{"compound": "AlN", "system": "Sb replacing N, charge 0, atom: N with 5 Al at 1.93 to 2.40 Å, 4.8 Å from the defect", "method": "r2SCAN", "ground-state Bader charge of N [e]": -2.42, "shift in the QTAIM atomic charge of N from its value in the defect-free crystal [e]": -0.02}
{"compound": "clean Cu(111)", "system": "N atom (in C3H11AlN; bonded to 3 C and Al) of reacted AlH3(NMe3) (split into C3H11AlN (on Cu) and H (on Cu)), coverage 1.14 per nm²", "method": "r2SCAN on r2SCAN+rVV10 geometries", "remark": "other products may be lower", "ground-state Bader charge of N [e]": -1.27}
{"compound": "beta-Si₃N₄", "system": "Au replacing Si, charge -1", "method": "r2SCAN", "remark": "the ground state's spin is unsure", "net Bader charge of one nitrogen atom located 3.0 Å from the centre of the defect [e]": -2.27, "average Bader charge of 2 Si atoms 3.1 Å from the defect center [e]": 3.08, "average Bader charge of 2 Si atoms 3.2 Å from the defect center [e]": 3.09, "net Bader charge of one silicon atom located 3.3 Å from the centre of the defect [e]": 3.08, "net Bader charge of one nitrogen atom located 3.4 Å from the centre of the defect [e]": -2.32, "net Bader charge of one silicon atom located 3.4 Å from the centre of the defect [e]": 3.08}
{"compound": "Ru(0001)-(2×2) with 0.25 ML of O in hcp sites", "system": "N atom (bonded to 2 C and Si; one of 3 alike) of intact adsorbed SiH(NMe2)3, coverage 0.99 per nm²", "method": "r2SCAN on r2SCAN+rVV10 geometries", "remark": "at best metastable, as a reacted form is lower", "ground-state Bader charge of N [e]": -1.57, "Bader charge on N in the core-hole state, including the charge of the hole [e]": -1.34, "screening electrons gained by the adsorbate with the core hole (Bader count, which overstates charge transfer)": 0.50}
{"compound": "TiN(111), with a full layer of O in the places of the next N, and H on one O in three", "system": "N atom (in C6H19N2Si, which has no bond to the surface; bonded to 2 C and Si) of reacted SiMe2(NMe2)2 (turned into C6H19N2Si (with H from the slab, with no bond to the surface)), coverage 1.08 per nm²", "method": "r2SCAN on r2SCAN+rVV10 geometries", "remark": "an idealized termination; other products may be lower; the hole is probably overscreened in this small cell; a charge-transfer final state, so the main line may lie higher", "Bader charge on N in the core-hole state, including the charge of the hole [e]": -1.35, "screening electrons gained by the adsorbate with the core hole (Bader count, which overstates charge transfer)": 0.64}
{"compound": "clean Mo(110)", "system": "N atom (bonded to 2 C and Zr, and to Mo of the surface; one of 3 alike) of intact adsorbed Zr(NMe2)4, coverage 0.89 per nm²", "method": "r2SCAN on r2SCAN+rVV10 geometries", "ground-state Bader charge of N [e]": -1.29, "Bader charge on N in the core-hole state, including the charge of the hole [e]": -1.23, "screening electrons gained by the adsorbate with the core hole (Bader count, which overstates charge transfer)": 0.62, "peak-to-peak variation of the initial-state nitrogen 1s shift among like atoms [eV]": 0.17}
{"compound": "GaN", "system": "Sb replacing Ga, charge 0", "method": "r2SCAN", "average Bader charge of 3 N atoms 2.1 Å from the defect center [e]": -1.60, "net Bader charge of one nitrogen atom located 2.7 Å from the centre of the defect [e]": -1.63, "average Bader charge of 9 Ga atoms 3.2 Å from the defect center [e]": 1.61, "average Bader charge of 2 Ga atoms 3.4 Å from the defect center [e]": 1.62, "net Bader charge of one gallium atom located 4.9 Å from the centre of the defect [e]": 1.67, "average Bader charge of 3 N atoms 5.0 Å from the defect center [e]": -1.62}
{"compound": "α-cristobalite SiO2(101) with 4.9 single silanols per nm²", "system": "N atom (in C5H15N2Si; bonded to 2 C and Si; accepting an H bond from O) of the adsorbed product of the step O-H* + SiMe2(NMe2)2 → O-SiMe(NMe2)2* + CH4, coverage 0.61 per nm²", "method": "r2SCAN on r2SCAN+rVV10 geometries", "remark": "the product may have lower forms", "ground-state Bader charge of N [e]": -1.52, "Bader charge on N in the core-hole state, including the charge of the hole [e]": -1.33, "screening electrons gained by the adsorbate with the core hole (Bader count, which overstates charge transfer)": 0.12}
{"compound": "amorphous InGaZnO₄ with 6.9 OH groups/nm²", "system": "N atom (bonded to 2 C and Si; accepting an H bond from O) of intact adsorbed SiMe2(NMe2)2, coverage 0.86 per nm²", "method": "r2SCAN on r2SCAN+rVV10 geometries", "remark": "one small patch, and a learned potential made the glass; the surface is metastable, as it has a lower form; a bond of the surface opens", "ground-state Bader charge of N [e]": -1.54, "Bader charge on N in the core-hole state, including the charge of the hole [e]": -1.33, "screening electrons gained by the adsorbate with the core hole (Bader count, which overstates charge transfer)": 0.12}
{"compound": "hydroxylated (1̄11) face of monoclinic-phase HfO₂ bearing 2.3 terminal and 2.3 bridging OH groups per square nanometer", "system": "N atom (bonded to 2 C and Hf, and to Hf of the surface) of intact adsorbed HfCp(NMe2)3, coverage 0.76 per nm²", "method": "r2SCAN on r2SCAN+rVV10 geometries", "ground-state Bader charge of N [e]": -1.24, "Bader charge on N in the core-hole state, including the charge of the hole [e]": -1.18, "screening electrons gained by the adsorbate with the core hole (Bader count, which overstates charge transfer)": 0.16}
{"compound": "Ir", "space_group": "Fm-3m", "system": "N migration by the interstitial mechanism, at the highest saddle for diffusion in three dimensions, N next to 3 Ir", "method": "r2SCAN", "Bader charge on N [e]": -0.84, "V_Bader(N) [Å^3]": 6.8}
{"compound": "cassiterite (SnO₂)", "system": "N replacing O complexed with Zn replacing Sn, charge +3, atom: N with 2 O at 1.28 Å, part of the defect", "method": "r2SCAN", "ground-state Bader charge of N [e]": 0.60}